Computed values

We ran r2SCAN on F diffusion along the coherent interface of W(001) with TiN(001) (1:1 supercell match, relative rotation 0°, with the strain (5.9% and 5.9%) applied to TiN) (remark: this method missed its lab check; an idealized interface) and found that its energy penalty for substitutional occupancy by F relative to its most stable state there is 0.93 eV.